Simulation summary

| Compound | Space group | System | Theory | Index of refraction n(λ → ∞) at the independent-particle level | Independent-particle birefringence Δn in the long-wavelength limit | observed |
|---|---|---|---|---|---|---|
| orthorhombic lead dihydroxide | Pna21 | gap: HSE06, wavelength: 589, thickness: 500 | r2SCAN+rVV10 with independent particles and HSE06's gap, at long wavelengths | 1.98 | 0.018 | Pb(OH)2 (orthorhombic, Pca21): refractive index = 2.229 (at 589 nm) |
| cristobalite-type boron orthophosphate | I-4 | gap: HSE06, wavelength: 589, thickness: 500 | r2SCAN with independent particles and HSE06's gap, at long wavelengths | 1.58 | 0.012 | refractive index = 1.597 (high-cristobalite type, at 589 nm, mean index), size of the birefringence = 0.0052 (at 1014 nm) |
| triclinic RbNaCu6S4 | P-1 | gap: HSE06, wavelength: 589, thickness: 500 | r2SCAN with independent particles and HSE06's gap, at long wavelengths | 2.63 | 0.219 | - |
| trigonal Ta3SI7 | P3m1 | gap: HSE06, wavelength: 808, thickness: 500 | r2SCAN+rVV10 with independent particles and HSE06's gap, at long wavelengths | 2.85 | 0.315 | - |